Calculations on AlZn$_2$Ba (11-20) (R-3m) (6.6 Å thick film) with HSE06 yield a work function of 3.2 eV.

With r2SCAN+rVV10, we obtain for Al$_5$Ni$_4$Ta (110) (P4/mmm) (4.0 Å thick film) a work function of 4.7 eV.

Calculations on TaHfVC$_3$ (100) (I4mm) (7.8 Å thick film) with HISS+SOC yield a work function of 3.9 eV.

Calculations on AlMo$_2$ (10-11) (P-3m1) (4.4 Å thick film) with r2SCAN+SOC yield a work function of 3.9 eV.

With rMS-RPBEl, we obtain for NiPdFe$_2$ (100) (I4/mmm) (3.6 Å thick film) a work function of 4.3 eV.

Calculations on Ta (311) (Im-3m) (4.5 Å thick film) with vdW-DF2 yield a work function of 4.2 eV. As measured, Ta (Im-3m) has a work function of 4.19 eV (thermionic emitter).

Calculations on a phosphorus dopant on a silicon site (site 2 of 3) in a sheet of ordered Ge$_{0.4}$Si$_{0.6}$C (1 in every 12 substituted) with PBEsol (remark: doubtful) yield a work function of 4.3 eV.

Calculations on the (110) surface of Zr2NbAg (P4/mmm) (9.6 Å film) with r2SCAN yield a work function of 4.1 eV.